Computed values

Sr2MgSb2 [Cmc2_1] by r²SCAN and r²SCAN+rVV10 (remark: signs depend on the cell's orientation) → EO coefficient r23 1.90 pm/V, EO coefficient r42 1.21 pm/V, EO coefficient r51 -0.66 pm/V, EO coefficient r33 0.35 pm/V, EO coefficient r13 0.11 pm/V